Simulation summary

formula  system  method  remark  result
two-layer SnSSe on ZrSe2 heterostructure in the AbC AcB stacking, with S-Sn-Se sequence from the bottom in the top layer  sites lettered from the bottom, anions in capitals, strained to a common lattice  DFT-LDA  not checked against measurements; rough, as the gap is nearly or fully closed  interlayer spacing between the facing atomic planes 2.781 Å; electrostatic potential step (vacuum above minus below) 315.8 mV; interlayer shear mode of rigid layers 18.7 cm-1; interlayer breathing mode of rigid layers 35.4 cm-1
AbBcBbA BcCaCcB-stacked bilayer WSi2N4 with parallel layer orientation  at -2% biaxial strain, sites lettered from the bottom, anions in capitals  rev-vdW-DF2  not checked against measurements  interlayer spacing between the facing atomic planes 3.000 Å; electrostatic potential step (vacuum above minus below) 110.6 mV; interlayer shear mode of rigid layers 13.9 cm-1; interlayer breathing mode of rigid layers 27.1 cm-1; mean electrostatic potential at the upper layer's atoms minus the lower's 107.7 mV
α-In2Se3-type In2S3 bilayer with AbBcA BaCcB stacking and the fourfold-coordinated cations of both layers away from the interface  at +4% biaxial strain, sites lettered from the bottom, anions in capitals  rev-vdW-DF2  not checked against measurements  interlayer spacing between the facing atomic planes 2.784 Å; electrostatic potential step (vacuum above minus below) -8.3 mV; interlayer shear mode of rigid layers 17.7 cm-1; interlayer breathing mode of rigid layers 26.9 cm-1; mean electrostatic potential at the upper layer's atoms minus the lower's -7.1 mV
an antiparallel bilayer of GaSe-type AlS in AbbA BaaB stacking  sites lettered from the bottom, anions in capitals  DFT-LDA  not checked against measurements  interlayer spacing between the facing atomic planes 3.104 Å; interlayer shear mode of rigid layers 19.8 cm-1; interlayer breathing mode of rigid layers 39.6 cm-1
AbC AbC-stacked parallel MgBr2-on-HfSe2 heterobilayer  sites lettered from the bottom, anions in capitals, strained to a common lattice  optB86b-vdW  not checked against measurements; sensitive to the choice of valence shells  interlayer spacing between the facing atomic planes 3.181 Å
ZrSSe (Se-Zr-S from the bottom) on GaSe bilayer with the GaSe layer on AbbA and the ZrSSe layer on BaC sites  sites lettered from the bottom, anions in capitals, strained to a common lattice  optB86b-vdW  not checked against measurements; sensitive to the choice of valence shells  interlayer spacing between the facing atomic planes 3.203 Å
bilayer of GaSe-type Ga2SSe (S-Ga-Ga-Se from the bottom) on HfS2 in AbC AccA stacking  sites lettered from the bottom, anions in capitals, strained to a common lattice  rev-vdW-DF2  not checked against measurements; sensitive to the choice of valence shells  interlayer spacing between the facing atomic planes 3.042 Å
two-layer SnSSe on HfSe2 heterostructure in the AbC AcB stacking, with Se-Sn-S sequence from the bottom in the top layer  sites lettered from the bottom, anions in capitals, strained to a common lattice  optB86b-vdW  not checked against measurements; sensitive to the choice of valence shells  interlayer spacing between the facing atomic planes 3.049 Å